First-principles data

| crystal | symmetry | functional | remark | formation enthalpy [eV per atom] |
|---|---|---|---|---|
| Sn2NbTe6 | C2/m | optB88-vdW | doubtful: it includes the strain energy of another functional's geometry | -0.13 |
| In3Al2As5 | Cm | GGA-PBEsol | - | -0.28 |